First-principles data

ωB97M-V/SMD//B3LYP-D4 with no outer waters run on aqueous [Y(OH)2(H2O)5]⁺ ion, capped octahedral, singlet finished: WBI_min(Y–OH) = 0.66, max. WBI(Y–OH) = 0.68, smallest Y–O(water) Wiberg bond index (WBI) = 0.26, highest Wiberg bond index (WBI) between Y and a coordinated water molecule = 0.29